Crystal & Space group & System & Method & Remark & Density of states within about 0.4 eV of the Fermi level [states/eV per atom] \\
\hline
TiNbRu6 & P4/mmm & Ti(Ru) (q = 0) (next to 8 Ru and 4 Ti), periodic cell with 32 atoms & DFT (PBEsol) & - & 1.119 \\
Pt7Cu & Fm-3m & Re(Cu), 1 of 4 replaced & AM05 & doubtful & 1.177 \\